Calculated properties

Cu2OCl2 (Fddd) by r2SCAN -> density of states effective mass for electrons 13 m₀, electron effective density of states (Nc) at 300 K 1.2e+21 cm⁻³, energy separation to the next conduction band of the same spin 0.00 eV, effective mass of holes 5.3 m₀, mh* (DOS) 6.5 m₀, effective density of states for holes at T = 300 K 4.1e+20 cm⁻³
Sr5RhAu2 (#15) by r2SCAN -> ħω_p 1.87 eV, rms band velocity at the Fermi level 2.78 ×10⁵ m/s, ρ0λ product 43.2 ×10⁻¹⁶ Ω m², minimum unscreened plasma frequency 1.62 eV, ħω_p (max) 2.02 eV, ρ0λ along the best axis 39.1 ×10⁻¹⁶ Ω m²
Ni7IrZn4 (#2) by r2SCAN -> ρ × λ (worst axis) 17.1 ×10⁻¹⁶ Ω m²
ScHfRuIr (F-43m) by r2SCAN -> Fermi-level DOS including spin-orbit effects 0.19 per eV per atom, E_coh with spin-orbit coupling 6.63 eV/atom
La2Cu2AsO2S (P4mm) by r2SCAN -> shear modulus G 43.9 GPa, E-modulus 112 GPa, Poisson's ratio 0.28, ρ 6.41 g cm⁻³, bulk modulus 82.6 GPa, universal anisotropy index (5G_V/GR + KV/KR − 6) 0.25
AgPuF6 (#148) by r2SCAN -> net magnetic moment μ 0.38 μB/atom
Bi12MnO20 (#5) by r2SCAN+U -> electron effective mass along [100] 6.6 m₀, electron effective mass along the b axis 14 m₀, conduction-band effective mass normal to the (001) plane 34 m₀
AuGaBrCl3 (P1) by r2SCAN+rVV10 -> conduction-band effective mass 0.48 m₀
C10H10Br6CuN2 (#2) by r2SCAN+rVV10 shifted to the HSE06 gap -> calculated absorption threshold measured from the band-gap energy 0.16 eV, photon energy hν at the 10 per micron onset of direct absorption 2.93 eV, absorption coefficient at 589 nm from direct transitions 0.00 per μm, maximum theoretical PV efficiency for a 0.5-micrometer-thick absorber (direct absorption only) 11.6 %
Sc4TcTl3 (P4/mmm) by r2SCAN -> 6p-projected electron count per Tl site in the occupied bands 2.4, mean energy of the filled thallium 6p states measured from the Fermi level -2.41 eV
Cs3Y3ThTe8 (#166) by r2SCAN+rVV10 -> main component Vzz of the EFG tensor at Th 3.58 ×10²¹ V/m², electric field gradient asymmetry η at the thorium nucleus 0.00, Th NQCC (absolute value) 269 MHz, highest nuclear quadrupole resonance frequency of thorium 80.7 MHz
potassium sulfite (K2SO3) (#164) by r2SCAN -> calculated E_gap 5.36 eV
CaLa3Ir (P-1) by r2SCAN (remark: metallic, and in good metals electrons carry most of the heat) -> B/G 1.69, vl 2.50 km/s, transverse acoustic velocity 1.43 km/s, average sound velocity 1.59 km/s, TD 143 K, minimal lattice thermal conductivity (k_min) 0.27 W/(m K)
BiInSeS2 (#11) by r2SCAN+rVV10 -> conduction-band effective mass 0.32 m₀
Na2Ga2GeSe6 (Fdd2) by r2SCAN+rVV10 -> main component Vzz of the EFG tensor at Na 0.96 ×10²¹ V/m², electric field gradient asymmetry η at the sodium nucleus 0.52, Na NQCC (absolute value) 2.43 MHz, highest nuclear quadrupole resonance frequency of sodium 1.27 MHz, main component Vzz of the EFG tensor at Ga -3.02 ×10²¹ V/m², electric field gradient asymmetry η at the gallium nucleus 0.77
Na2LiMnF6 (#14) by r2SCAN+U -> magnetic polarization J 0.42 T
Na2PdPtO4 (#10) by r2SCAN -> conduction-band effective mass 1.50 m₀
YCoGe (#129) by r2SCAN -> d(log moment)/d(log volume) 1.26, bulk modulus 89.2 GPa
MgMnP2O7 (#2) by r2SCAN+U -> largest magnetic moment from the spin density integrated over an atomic sphere 4.13 μ_B
Ta4Ge2C (#55) by r2SCAN -> real relative permittivity (n² − k²) at 633 nm 6.0, imaginary relative permittivity (2nk) at 633 nm 21
ErFeO3 (Pnma) by r2SCAN+U -> bulk modulus B0 199 GPa
Zr2CoCuZn (#11) by r2SCAN (remark: metallic, and in good metals electrons carry most of the heat) -> B/G 2.95, vl 4.73 km/s, transverse acoustic velocity 2.29 km/s, average sound velocity 2.57 km/s, TD 302 K, minimal lattice thermal conductivity (k_min) 0.81 W/(m K)
Hf4PtGa3 (#25) by r2SCAN -> hyperbolic spectral bandwidth Δ(ħω) 0.00 eV, absorptive part ε2 of the interband dielectric function averaged from 800 to 2500 nm 42
LaW8O24 (#139) by r2SCAN+U -> mean Bader basin volume V_Bader of La 16.4 Å3, mean Bader basin volume V_Bader of W 8.9 Å3, mean Bader basin volume V_Bader of O 14.4 Å3